First-principles data

[HSE06 on r2SCAN geometries] amorphous ternary oxide containing indium and gallium in a mole ratio of 1 to 2, O atom (bonded to 3 Ga at 1.87 to 2.05 Å), quenched structure 5, no defects (remark: such values missed their lab check; a learned potential made the glass): quadrupole coupling C_Q of ¹⁷O = 4.88 MHz
[HSE06 on r2SCAN geometries] amorphous In-Ga-Zn oxide (In:Ga:Zn = 1:1:2), O atom (bonded to 1 Ga and 3 Zn; 3.42 Å from the defect) at interstitial H (charge +1; as a hydroxyl; nearest metals Zn at 2.4 Å, Zn at 2.6 Å, Ga at 2.6 Å, In at 2.8 Å and Ga at 2.8 Å) (remark: such values missed their lab check; a learned potential made the glass): quadrupole coupling C_Q of ¹⁷O = 3.85 MHz
[HSE06 on r2SCAN geometries] a-In–Ga–Zn–O with cation ratio In:Ga:Zn = 2:3:1, O atom (bonded to 1 Ga and 2 Zn at 1.79 to 1.97 Å), quenched structure 4, no defects (remark: such values missed their lab check; a learned potential made the glass): quadrupole coupling C_Q of ¹⁷O = 5.70 MHz
[r2SCAN] amorphous In-Ga-Zn oxide (In:Ga:Zn = 1:3:6), O atom (bonded to 4 Zn at 1.96 to 2.04 Å), defect-free, quenched sample 5 (remark: such values missed their lab check; a learned potential made the glass): quadrupole coupling C_Q of ¹⁷O = -2.27 MHz, field-gradient asymmetry η = 0.39
[LAK on r2SCAN geometries] a-In–Ga–Zn–O with cation ratio In:Ga:Zn = 1:2:1, O atom (bonded to 2 Ga and 1 Zn; 3.43 Å from the defect) at an O vacancy (charge 0; the missing O was bonded to 1 In and 3 Ga; nearest metals Ga at 1.4 Å, In at 2.0 Å, Ga at 2.3 Å, Ga at 2.6 Å and Ga at 3.5 Å) (remark: such values missed their lab check; a learned potential made the glass): quadrupole coupling C_Q of ¹⁷O = 4.41 MHz
[r2SCAN] amorphous Ga-Zn oxide (Ga:Zn = 2:1), O atom (bonded to 3 Ga; 3.99 Å from the defect) at an O vacancy (charge 0; the missing O was bonded to 3 Ga; nearest metals Ga at 1.3 Å, Ga at 1.8 Å, Ga at 2.9 Å, Zn at 3.4 Å and Ga at 3.5 Å) (remark: such values missed their lab check; a learned potential made the glass; includes a lasting rearrangement of the glass): quadrupole coupling C_Q of ¹⁷O = 5.96 MHz, field-gradient asymmetry η = 0.43
[HSE06 on r2SCAN geometries] amorphous In-Ga-Zn oxide (In:Ga:Zn = 3:1:2), O atom (bonded to 2 In and 2 Zn; 3.81 Å from the defect) (the lower in coupling of 2 such) at an O vacancy (charge +2; the missing O was bonded to 1 In, 1 Ga and 1 Zn; nearest metals Zn at 1.8 Å, Ga at 2.0 Å, In at 2.6 Å, In at 3.3 Å and In at 3.4 Å) (remark: such values missed their lab check; a learned potential made the glass; the structure isn't a minimum in HSE06): quadrupole coupling C_Q of ¹⁷O = -3.25 MHz
[LAK on r2SCAN geometries] amorphous ternary oxide containing indium and zinc in a mole ratio of 1 to 5, O atom (bonded to 1 In and 3 Zn; 3.71 Å from the defect) at an O vacancy holding one H (charge -1; as H on metal; the missing O was bonded to 1 In and 3 Zn; nearest metals Zn at 1.7 Å, Zn at 1.9 Å, In at 2.1 Å, Zn at 2.6 Å and Zn at 2.9 Å) (remark: such values missed their lab check; a learned potential made the glass; it may ionize in a larger cell; metals trap two of the electrons, and in HSE06 such forms are almost never as stable as charge +1; the sign means little, as η is near 1): quadrupole coupling C_Q of ¹⁷O = -2.33 MHz
[r2SCAN] amorphous In-Zn oxide (In:Zn = 5:1), O atom (bonded to 3 In and 1 Zn at 2.02 to 2.29 Å), defect-free, quenched sample 4 (remark: such values missed their lab check; a learned potential made the glass): quadrupole coupling C_Q of ¹⁷O = 0.91 MHz, field-gradient asymmetry η = 0.16
[HSE06 on r2SCAN geometries] amorphous ternary oxide containing indium and gallium in a mole ratio of 1 to 1, O atom (bonded to 1 In and 2 Ga at 1.86 to 2.08 Å), quenched structure 8, no defects (remark: such values missed their lab check; a learned potential made the glass): quadrupole coupling C_Q of ¹⁷O = 4.84 MHz
[LAK on r2SCAN geometries] amorphous ternary oxide containing indium and gallium in a mole ratio of 3 to 1, O atom (bonded to 3 In and 1 Ga; 3.66 Å from the defect) at an O vacancy (charge +2; the missing O was bonded to 2 In and 2 Ga; nearest metals Ga at 2.0 Å, Ga at 2.1 Å, In at 2.6 Å, In at 2.7 Å and In at 3.6 Å) (remark: such values missed their lab check; a learned potential made the glass): quadrupole coupling C_Q of ¹⁷O = -1.51 MHz
[r2SCAN] amorphous Ga2O3, O atom (neighbours Ga at 1.88 Å (which has 4 O), Ga at 1.90 Å (4 O), Ga at 1.94 Å (4 O); 2.56 Å from the defect) at an O vacancy (charge 0; the missing O was bonded to 3 Ga; nearest metals Ga at 1.4 Å, Ga at 1.8 Å, Ga at 2.2 Å, Ga at 2.8 Å and Ga at 3.0 Å) (remark: such values missed their lab check; a learned potential made the glass): quadrupole coupling C_Q of ¹⁷O = 6.43 MHz, field-gradient asymmetry η = 0.13
[r2SCAN] a-In–Ga–Zn–O with cation ratio In:Ga:Zn = 5:1:6, O atom (bonded to 2 In and 1 Ga; 3.18 Å from the defect) at an O vacancy with one H 3.2 Å away (charge -1; as H on metal; the missing O was bonded to 1 In, 1 Ga and 1 Zn; the metals nearest to the vacant site are In at 1.7 Å, In at 2.0 Å, In at 2.3 Å, Zn at 2.3 Å and Zn at 3.7 Å) (remark: such values missed their lab check; a learned potential made the glass; the structure isn't a minimum in HSE06; metals trap two of the electrons, and in HSE06 such forms are almost never as stable as charge +1): quadrupole coupling C_Q of ¹⁷O = 3.79 MHz, field-gradient asymmetry η = 0.49
[HSE06 on r2SCAN geometries] amorphous ternary oxide containing gallium and zinc in a mole ratio of 1 to 5, O atom (bonded to 4 Zn; 2.69 Å from the defect) at an O vacancy holding one H (charge +1; as H on metal; the missing O was bonded to 1 Ga and 3 Zn; nearest metals Ga at 1.8 Å, Zn at 2.1 Å, Zn at 2.6 Å, Zn at 2.8 Å and Ga at 3.2 Å) (remark: such values missed their lab check; a learned potential made the glass): quadrupole coupling C_Q of ¹⁷O = -3.13 MHz
[LAK on r2SCAN geometries] a-In–Ga–Zn–O with cation ratio In:Ga:Zn = 2:1:2, O atom (of a hydroxyl; neighbours Zn at 2.07 Å (which has 4 O), In at 2.27 Å (6 O), In at 2.37 Å (6 O); H at 0.970 Å; 0.97 Å from the defect) at interstitial H (charge +1; as a hydroxyl; nearest metals Zn at 2.4 Å, In at 2.7 Å, In at 2.7 Å, In at 2.8 Å and Zn at 2.9 Å) (remark: such values missed their lab check; a learned potential made the glass): quadrupole coupling C_Q of ¹⁷O = -6.30 MHz, field-gradient asymmetry η = 0.37
[r2SCAN] a-In–Ga–Zn–O with cation ratio In:Ga:Zn = 10:1:1, O atom (bonded to 3 In at 2.08 to 2.10 Å), quenched structure 7, no defects (remark: such values missed their lab check; a learned potential made the glass): quadrupole coupling C_Q of ¹⁷O = 4.41 MHz, field-gradient asymmetry η = 0.33